Computed values

| Crystal | Symmetry | Theory | ρ_calc [g/cm^3] | Nearest-neighbor distance averaged over all atoms [Å] | Lattice parameter along the a axis [Å] | Cell length b [Å] | Unit-cell edge length c [Å] | β (conventional cell) [degrees] |
|---|---|---|---|---|---|---|---|---|
| monoclinic Cd4SSeTe2 | Pm | PBE | 5.324 | 2.675 | 6.309 | 4.486 | 8.991 | 90.03 |